InPd4Au (Cmmm)
functional: hybrid DFT (HSE06)
remark: doubtful: it relaxed to a cell whose proportions differ from the given one's by over 8%; without LO-TO splitting
highest phonon wavenumber at q = 0 (without LO–TO splitting): 187 cm^-1

GaAlLi2K4P4 (I222), +1.5% biaxial strain parallel to (001)
functional: hybrid DFT (HSE06)
first-shell Ga bond distance (max.): 2.446 Å
out-of-plane strain normal to (001): -1.227 %